DFT results

- ZnInGaO4 [R3m], Mg on Zn's site, ordered model, neutral, 1e20 defects/cm³: HSE06 (partly with r²SCAN force constants) + T-matrix and Boltzmann transport (remark: the same calculation in r2SCAN missed its lab check; the real, disordered material conducts heat much less well) mean phonon-defect scattering rate τ⁻¹ at 0.5 THz from the mass perturbation V_M alone 0.0019 ns⁻¹, mean phonon-defect scattering rate τ⁻¹ at 1 THz from the mass perturbation V_M alone 0.030 ns⁻¹, mean phonon-defect scattering rate τ⁻¹ at 1.5 THz from the mass perturbation V_M alone 0.15 ns⁻¹, mean phonon-defect scattering rate τ⁻¹ at 2 THz from the mass perturbation V_M alone 0.52 ns⁻¹, mean phonon-defect scattering rate τ⁻¹ at 3 THz from the mass perturbation V_M alone 5.8 ns⁻¹, mean phonon-defect scattering rate τ⁻¹ at 4 THz from the mass perturbation V_M alone 18 ns⁻¹
- amorphous Si3N4 with 4.3×10¹⁴ cm⁻² NH2 and 4.3×10¹⁴ cm⁻² NH, reaction N-[C2H6ClSi]* + MoO2Cl2 → N-MoOCl2(O[C2H6ClSi])* at a full inhibitor layer of dichlorodimethylsilane (bound by SiMe2Cl2 + H* → SiC2H6Cl* + HCl; 2.6 per nm²), supercell area of 1.16 nm²: optB88-vdW//r²SCAN+rVV10 (remark: not checked against measurements; an unconfirmed saddle; its edge-sharing tetrahedra may be unusually reactive; one patch of a glass that a learned potential made; the slab has a lower form) energy of the transition state with respect to the separated reactants 1.45 eV, ΔE‡ (from the adsorbed state) 2.22 eV